With r2SCAN+rVV10, we obtain for an As atom (bonded to 3 Ru of the surface) of reacted AsH3 (split into As (on Ru) and 3 × H (on Ru)) on clean Ru(0001) (at a coverage of 0.99/nm²) (remark: other products may be lower) a shortest adsorbate–surface As–Ru distance of 2.42 Å, a longest As–Ru bond length to the surface of 2.43 Å and a perpendicular height above the outermost heavy atom of the adsorbate-free substrate of 1.9 Å.